Computed values

monoclinic HfO2 (P21/c, No. 14), Os-for-Hf substitution (OsHf), spin-polarized, total moment 0 μB at charge state -2 and 1 μB at charge state -3 by DD-r²SCAN (remark: one charge is never the lowest (negative U)) -> configuration-coordinate difference ΔQ between the q = -2 and q = -3 equilibrium geometries 17.74 amu^½ Å, max. atomic displacement, -2/-3 1.22 Å